DFT results

We ran r2SCAN on ordered MgSn0.25Ge2.75Se6 in P312 and found that its calculated Eg (with SOC) is 0.45 eV. We ran r²SCAN+U on SnMn4Ca27O32 in Cmmm and found that its calculated Eg (with SOC) is 2.05 eV. We ran HSE06 on In7TlN8 in P3m1 and found that its calculated Eg (with SOC) is 0.42 eV. We ran r²SCANh on TcMo7Zn23CuN32 in P1 and found that its calculated Eg (with SOC) is 1.66 eV and its signed distance to the hull of all other phases (positive above) is 18 meV per atom.